Calculated properties

| crystal | space group | system | method | remark | result |
|---|---|---|---|---|---|
| PdPtTe3Se | - | neutral vacancy on the Se sublattice in a sheet, relative to the pure elements, supercell of 24 atoms | vdW-DF-cx | doubtful: it includes the strain energy of another functional's geometry | defect formation energy 0.77 eV |
| AgPd3Ca2Sb4 | C222, no. 21 | Li dopant on a Pd site (5-fold site), 1 out of 9 | DFT-PBEsol | - | electronic DOS in a window of about ±0.4 eV centered on the Fermi energy 0.398 states/eV per atom |
| SnCa3Sr3Si2 | P-62c, no. 190 | - | PET-MAD-S 1.6 (machine-learned potential) | - | mean atomic volume 31.8 Å^3/atom |
| NiMoB2 | - | thin (001)-oriented layer, slab thickness of about 13 Å, indexed in the ordered cell, Ni atoms nearest the surface replaced with Co | HSE12 | - | theoretical energy gap 0.00 eV |